First-principles data

| Formula | Symmetry | Case | Method | Magnetic moment [μ_B/atom] |
|---|---|---|---|---|
| Co₂MoMn | P4/mmm, no. 123 | - | WC | 0.28 |
| CaFe2Al3 | P4/mmm | +3.38% shear strain between [110] and [001] | MS2 | 0.70 |
| D019 MoCo3 | P63/mmc | - | r²SCAN | 0.48 |
| TiNbTa₂S₈ | Pmm2, no. 25 | - | TM | 0.07 |